| crystal | symmetry | functional | unscreened free-electron (Drude) plasma energy [eV] | lowest principal unscreened plasma frequency [eV] | lowest plasmon frequency [eV] | plasmonic figure of merit −ε′/ε″ at 633 nm | αs (opaque sample) [%] | T_vis of a 10 nm film [%] |
|---|---|---|---|---|---|---|---|---|
| orthorhombic AuMg4Sn2 | Cmmm, no. 65 | r2SCAN | 5.63 | 4.94 | 11.76 | 0.22 | 29 | 21 |